{"formula": "SrTiO3 glass", "case": "reaction Sr-O + H2O → Sr-OH + H-O of one molecule with one Sr-O bond, at one 2.63 Å bond picked for a low transition state, with the attacked Sr bonded to 7 O, and the leaving O to 1 Ti and 3 Sr at angles of 90°, 118° and 145° to the bond, with the molecule beside it, before it reacts", "xc": "r²SCAN+rVV10", "remark": "a learned potential made the glass; other bonds change too", "Sr(attacked)–O(leaving) distance [Å]": 2.71, "Sr(attacked)–O(molecule) distance [Å]": 2.73, "O–H distance (O from the molecule, H the transferred atom) [Å]": 1.05, "interatomic distance between the departing O and the migrating H [Å]": 1.47}
{"formula": "OH-terminated amorphous SiO2 (4.1 OH nm⁻²)", "case": "reaction [C11H19O2]* + HfCl4 → Cl* + [C11H19O2]HfCl3 at a full inhibitor layer of 2,2,6,6-tetramethyl-3,5-heptanedione (enol) (bound by Hthd + OH* → C11H19O2* + H2O; 1.4 per nm²), surface cell area 1.45 nm², p = 10 Pa", "xc": "transition-state theory on optB88-vdW//r²SCAN+rVV10", "remark": "not checked against measurements; an unconfirmed saddle; one patch of a glass that a learned potential made; the reference layer relaxed to a lower form; the slab has a lower form; with estimated vibrations", "log10 of the site-normalized net reaction rate in s⁻¹ at 150 °C, with competing channels neglected": -15.8, "log10 of the site-normalized net reaction rate in s⁻¹ at 250 °C, with competing channels neglected": -13.0, "log10 of the site-normalized net reaction rate in s⁻¹ at 350 °C, with competing channels neglected": -11.1}
{"formula": "Si(100)-(2×1):Cl with one Cl on each dimer atom", "case": "etch step (*Si)2(*SiCl)SiCl + HCl(g) → (*Si)2SiCl2 + *SiHCl (HCl breaking the Si-Si dimer bond), surface area of 1.18 nm² per cell", "xc": "r²SCAN+rVV10", "remark": "this method missed its lab check on barriers; a lower path may exist", "activation energy from the adsorbed state [eV]": 1.67, "relative energy of the transition state, with the separated reactants as zero [eV]": 1.51, "reverse reaction barrier [eV]": 1.62, "Ea,overall (largest rise from any state to a later one) [eV]": 1.67}
{"formula": "As1 Ga1", "sg": "#216", "case": "As recoil, 24.8 eV transferred to an atom coordinated to 4 Ga, single event, 144 atoms per cell, 0 K, initial momentum along [-0.08 -1 -0.75], 33° off the direction to a bonded atom, As lying 4.0 Å downrange at a lateral offset of 0.6 Å", "xc": "HSE06 on r²SCAN geometries", "remark": "not checked against measurements", "highest potential energy of any trajectory frame, referenced to the ideal crystal [eV]": 19.71}
{"formula": "wurtzite GaN", "sg": "P63mc", "case": "vacancy of Ga next to interstitial H, charge 0, spin 1, about Cs symmetry, nucleus: Ga with 4 N at 1.93 to 1.95 Å, 1.93 Å from the atom with the most spin, mean of 2 alike, the lower in isotropic coupling's size of 2 such", "xc": "r²SCAN on HSE06 geometries", "remark": "the isotropic part lacks core polarization; in a test radical the isotropic part was over 25% off the all-electron value", "⁶⁹Ga isotropic hyperfine coupling [MHz]": -50.6, "Ga-69 dipolar hyperfine constant A_dip (A∥ = A_iso + 2A_dip) [MHz]": 0.58}
{"formula": "an extra K atom in amorphous Ga2O3", "case": "Fermi level at mid-gap", "xc": "r²SCAN", "remark": "not checked against measurements; a learned potential made the glass", "thermodynamically stable charge state [e]": 1}
{"formula": "regular In-O bonding site near the all-amorphous interface of Al2O3 on InGaZnO4", "case": "3.3 Å into the amorphous InGaZnO4 from interface 2, total charge 0, reaction: In-O + NH3 → In-NH2 + H-O", "xc": "r²SCAN", "remark": "one path at one site in one model; only H's modes are counted; not checked against measurements", "zero-point energy correction to the forward activation energy, with hydrogen [eV]": -0.059, "ZPE correction to Ea,fwd with D in place of H [eV]": -0.042, "ΔZPE of the reverse barrier with hydrogen [eV]": -0.014, "zero-point contribution to the barrier of the back reaction with deuterium [eV]": -0.010, "ΔE_ZPE (reaction, H) [eV]": -0.045, "change in reaction energy due to zero-point energy, deuterated [eV]": -0.032}
{"formula": "monoclinic HfO2", "sg": "P21/c", "case": "vacancy of Hf, net spin 1 μB at charge -1 and 0 μB at charge -2, in a metastable form at charge -1", "xc": "HISS", "remark": "one charge is never the lowest (negative U); such values missed their lab check", "FWHM at 0 K of the luminescence from electron capture by a centre of charge -1 [eV]": 0.61}
{"formula": "amorphous InGaZnO_x (In/Ga/Zn molar ratio 2/1/1)", "case": "In atom (bonded to 5 O; 3.75 Å from the defect) at interstitial H (charge -1; as H on metal; nearest metals Ga at 1.7 Å, Ga at 1.7 Å, Ga at 2.8 Å, Ga at 3.1 Å and Zn at 3.3 Å)", "xc": "HSE06 on r²SCAN geometries", "remark": "such values missed their lab check, which had only other elements; a learned potential made the glass; usually not the lowest form at this charge; the sign means little, as η is near 1", "quadrupole coupling constant C_Q of ¹¹⁵In [MHz]": -169}
{"formula": "the reaction Ni(CH2CHCH2)2(g) + 2 SiH4(g) → NiSi2(s) + 3 C2H2(g) + 6 H2(g)", "xc": "r²SCAN+rVV10//rev-vdW-DF2", "remark": "this method missed its lab check, putting depositions too far uphill", "reaction energy from total electronic energies [eV]": 5.23, "reaction free energy ΔG(T = 200 °C, pi = 1 bar for each gas) [eV]": 0.85, "reaction free energy ΔG(T = 300 °C, pi = 1 bar for each gas) [eV]": 0.08, "reaction free energy ΔG(T = 400 °C, pi = 1 bar for each gas) [eV]": -0.70}
{"formula": "N2H4 adsorbed on single-layer WSe2 without a substrate", "case": "intact molecule, surface coverage 0.66 nm^-2", "xc": "r²SCAN+rVV10", "total Bader charge summed over the adsorbate atoms, net of nuclear charge [e]": 0.01, "vacuum energy level shift on adsorption [eV]": -0.19}
{"formula": "wz-CoO(0001) with 5.7 bridging OH nm⁻², as a model of the native oxide on cobalt", "case": "reaction Ru(EtCp)2 → C14H17Ru* + H* (by C-H scission, and then H2O leaves to the gas; Ru(EtCp)2 = bis(ethylcyclopentadienyl)ruthenium) at a full inhibitor layer of acetic acid (bound by AcOH + OH* → C2H3O2* + H2O; 5.7 per nm²), less one molecule per cell,, A = 1.40 nm² per cell", "xc": "HSE06-D3(BJ)//r²SCAN+rVV10", "remark": "not checked against measurements", "transition-state level, with the zero of energy at the separated reactants [eV]": 0.99, "activation barrier from the adsorbed state [eV]": 1.79, "transition-state destabilization by the inhibitor (positive if raised), inhibited minus uninhibited surface at their respective best sites [eV]": 0.84, "reaction energy from the separated reactants to the adsorbed products [eV]": 0.82, "energy of the separated products relative to the separated reactants [eV]": 2.05}
{"formula": "amorphous oxide of In and Ga in the atomic ratio 1:5", "case": "Ga atom (bonded to 5 O; 3.88 Å from the defect) at an O vacancy (charge +2; the missing O was bonded to 3 Ga; nearest metals Ga at 2.0 Å, Ga at 2.1 Å, Ga at 2.5 Å, In at 3.0 Å and Ga at 3.3 Å)", "xc": "r²SCAN", "remark": "not checked against measurements; a learned potential made the glass; without the cell's charged background, about 0.2 eV higher per unit of positive charge; with the core hole its sign may differ", "Ga 1s BE shift (initial state only) vs. mean Ga BE of the defect-free film [eV]": 0.31, "initial-state ΔBE(Ga 1s) vs. the same atom without the defect [eV]": -0.04}
{"formula": "conversion of adsorbed CNH2 to adsorbed NH2 plus an adsorbed C atom on the (131) surface of C54-type TiSi2 (Si/Ti-terminated, a < b < c)", "xc": "optB88-vdW//rev-vdW-DF2", "remark": "not checked against measurements; the surface itself rearranges", "reaction energy at infinite separation of the adsorbed species [eV]": -0.30}
{"formula": "wurtzite Al0.75Sc0.25N alloyed with Y at 16.7% of the cation sites", "case": "(0001) thin film under -2% biaxial strain, one quasirandom Al28Sc12Y8N48 supercell", "xc": "GGA-PBEsol", "remark": "the same calculation in r2SCAN+rVV10 missed its lab check", "kt² [%]": 15.0}
{"formula": "CH3CH2CH2N(CH3)CH3* → CH3CHCH2N(CH3)CH3* + H* on the Al-terminated θ-CuAl2(001) surface", "xc": "rev-vdW-DF2", "remark": "not checked against measurements", "reaction energy at infinite separation of the adsorbed species [eV]": 0.01}